formula, space group, functional, elastic constant C44 [GPa], Poisson's ratio (Hill average), longitudinal speed of sound in a polycrystal [km/s], transverse speed of sound in a polycrystal [km/s], elastic Debye temperature [K]
GaHg2CuS4, I-4, DFT-PBEsol, 34.26, 0.349, 4.039, 1.947, 234.4
SnCdPb3S5, R3m, PET-OMat-S (machine-learned potential), 27.80, 0.337, 3.532, 1.751, 199.2